Computed values

formula, symmetry, system, functional, remark, result
reactant complex of the gas-phase ligand exchange Ir(EtCp)(cod) + AlH3 → IrH(cod) + AlH2(EtCp), -, "singlet; cod: 1,5-cyclooctadiene", ωB97X-D3(BJ), -, entropy at 298 K and 1 bar relative to the separated reactants -166.5 J/(mol K); Ir-Al distance (additional bond between the two reactants) 2.75 Å; Ir-Al Mayer bond order (additional bond between the two reactants) 0.36; total Hirshfeld charge on the first reactant's atoms 0.39 e
Mo (molybdenum), "Im3̄m, No. 229", "ordered alloy with Os substituting for 1 of 16 Mo atoms, neutral Mo15Os cell of symmetry Pm-3m, in tension along [100], other stresses relaxed", r²SCAN, -, volume change (at 12.5% tensile strain) 4.8 %; volume change (at 13.8% tensile strain) 4.9 %; volume change (at 15% tensile strain) 4.7 %
aqueous cleavage of the Si-O bond of Si(CH3)2-O in the ring Si(CH3)2O(SiH2O)3 (a cluster model of a low-k organosilicate) by water (helped by H3PO4), -, "3 further explicit waters, etchant at 1 mol/L, direct path with no adduct", r2SCAN-D4/SMD//B3LYP-D4, this method missed its lab check, "Gibbs energy barrier at 25 °C (largest rise from the reactants or any minimum reached first) 104.6 kJ/mol; log10 of the Eyring rate per bond in s⁻¹ (25 °C, 1 mol/L of etchant) -5.5"
amorphous In₂O₃ with an amorphous HfO₂ overlayer, -, O atom (bonded to 1 H at 1.03 Å and 3 In at 2.15 to 2.22 Å; bonded to the added H; 5.0 Å into the amorphous In2O3 from the interface) at N on O's site with added H (charge +6; 4.6 Å into the amorphous In2O3 from the interface) in a stack, PBEsol ΔSCF on HSE06 geometries, atoms' shifts narrowly missed their lab check; one small model of the interface; includes a wider rearrangement of the stack; an unsure alignment; atoms move off their sites, core-level O 1s binding-energy shift (relative to the mean line inside the amorphous In2O3 without the defect) 1.02 eV; initial-state part of the O 1s shift (relative to the mean line inside the amorphous In2O3 without the defect) 0.48 eV; final-state (screening) part of the O 1s shift (relative to the mean line inside the amorphous In2O3 without the defect) 0.54 eV
beta-gallium sesquioxide, "C2/m, No. 12", "nitrogen on the oxygen site neighboring hydrogen at an interstitial site, on the O site with 3 Ga neighbours at a mean 1.87 Å, net spin 1 μB at charge +1 and 0 μB at charge 0, in a metastable form at charge 0", HSE, one charge is never the lowest (negative U); the host also self-traps holes; such energies were too low in their lab check, vertical emission energy if radiative (hole capture at charge 0) 1.52 eV; vertical photoionization energy (hole release from charge +1) 3.73 eV
alpha-aluminum(III) oxide, -, "osmium on the aluminum site, charge +3, spin 1, about C1 symmetry", HSE, -, net spin on all the Al atoms 0.04 electrons; net spin on all the O atoms 0.65 electrons; net spin on all the Os atoms 1.31 electrons
ordered ZnSe₀.₂₅S₀.₇₅, "P4̄3m, No. 215", "sodium on the zinc site, an ordered alloy, with the pure elements as reservoirs", r2SCAN with HSE06 band edges, not checked against measurements, formation energy with Fermi level in mid gap 0.38 eV; most stable charge with Fermi level in mid gap -1 e
amorphous indium gallium zinc oxide with an atomic ratio of In:Ga:Zn = 4:2:3, -, "H atom (neighbours Zn at 1.64 Å (which has 3 O), In at 2.15 Å (4 O); nearest O at 2.78 and 2.79 Å) at an O vacancy holding one H (charge 0; as H on metal; the missing O was bonded to 2 In and 2 Zn; nearest metals In at 1.9 Å, Zn at 2.2 Å, In at 2.3 Å, Zn at 2.3 Å and In at 3.3 Å)", HSE06 on r2SCAN geometries, a learned potential made the glass; this form is never the stable one in HSE06, net s spin on the atom (in its PAW sphere) 0.025 electrons